Simulation summary

* a-InGaZnO$_4$ model prepared by cooling at 270 K/ps, O atom (bonded to 2 In and 1 Ga; 2.53 Å from the defect) at an O vacancy holding two H (charge +2; as one H on metal and a hydroxyl; the missing O was bonded to 2 In, 1 Ga and 1 Zn; nearest metals Ga at 1.7 Å, Zn at 2.2 Å, In at 2.3 Å, In at 2.3 Å and In at 3.7 Å): LAK on r²SCAN geometries (remark: such values missed their lab check; a learned potential made the glass) ¹⁷O QCC (C_Q) 6.14 MHz